Calculated properties

Nb5In in P4/mmm, (110) surface, 9.6 Å film | HSE06 hybrid DFT | calculated Eg 0.00 eV
In₂Ni₉La in P4/mbm, tetragonal, (100) slab, 4.1 Å thick layer | HSE06 hybrid DFT | calculated Eg 0.00 eV
NiLi₂O₂ in P3̄m1, trigonal | WC | calculated Eg 1.27 eV
Cu₂RhFe in I4̄m2, tetragonal, (100) slab, 7.3 Å thick layer | HSEsol | calculated Eg 0.00 eV
Pt in Fm-3m, (311) surface, 5.9 Å film | HSE12s | calculated Eg 0.00 eV; vs experimental value: bulk Pt (Fm-3m): band gap = 0 eV (a metal, no gap)
InBSb₂ in P3m1, trigonal, (112̄0) slab, 6.1 Å thick layer | HSE06 hybrid DFT | calculated Eg 0.40 eV
Al₂AuTi₃ in Cmmm, orthorhombic, (010) slab, 17.6 Å thick layer | HSE06 hybrid DFT | calculated Eg 0.00 eV
HgCd₂SeTe₂ in Cmc2₁, orthorhombic | HSE06 hybrid DFT | calculated Eg 0.95 eV
TaMn2Ge in Fm-3m, (110) surface, 4.2 Å film | DFT (PBEsol) | calculated Eg 0.00 eV
BiLaO₃ in P2₁/c, monoclinic, (010) slab, 12.7 Å thick layer | HISS+SOC (remark: doubtful: the cells may differ in a second way, such as a distortion that only some of them made, so their differences needn't come from the stated change) | calculated Eg 3.58 eV
Nb6VPt in I4/mmm | HSE06 hybrid DFT | calculated Eg 0.00 eV
MnCr₂ in P3̄m1, trigonal, (0001) slab, 12.2 Å thick layer | BLYP (remark: doubtful) | calculated Eg 0.00 eV
Sc2Ag3 in I4/mmm | DFT (PBEsol) | calculated Eg 0.00 eV
CsBeF3 in P212121, (001) surface, 6.5 Å film | HISS | calculated Eg 9.02 eV
ZrCu₂Tl₂S₄ in C2/m, monoclinic, (010) slab, 7.4 Å thick layer | vdW-DF3-opt2 | calculated Eg 1.39 eV
Ag₂Au₃Ba₃ in Cmcm, orthorhombic, (010) slab, 11.6 Å thick layer | HSE03 | calculated Eg 0.00 eV